Simulation summary

Crystal; Case; Functional; Remark; Δμ per cell on adsorption (positive for positive end outward) [e Å]; ZPE correction to the adsorption energy [eV]; Adsorption entropy from harmonic vibrational frequencies at 250 °C and 1 bar [J/(mol K)]
a-Si3N4 with 4.3 NH2/nm² and 4.3 NH/nm²; isopropanol adsorbed, simulation cell cross-section 1.16 nm²; r2SCAN+rVV10; "one patch of a glass that a learned potential made; the slab has a lower form"; -0.08; 0.05; -165